Calculated properties

With MACE-MPA-0 (machine-learned potential), we obtain for Al3Ga2P2As3 (space group Cm, No. 8) an incompressibility of 83 GPa.
With RPBE, we obtain for a neutral carbon monovacancy (V_C) in MoTiC2 (space group R-3m, No. 166) (periodic cell with 28 atoms) a D(E) averaged from about 0.4 eV below to about 0.4 eV above EF of 0.376 states/eV per atom.
With DFT-PBE, we obtain for ZnCd2MgS3O (space group Pm, No. 6) a cell volume per atom of 21.9 Å³ per atom.
Calculations on GaTlSSe (space group P-6m2, No. 187) with r2SCAN+rVV10 yield a calculated max. energy gap near EF of 0.655 eV and a calculated E_LUMO − E_HOMO of 0.655 eV.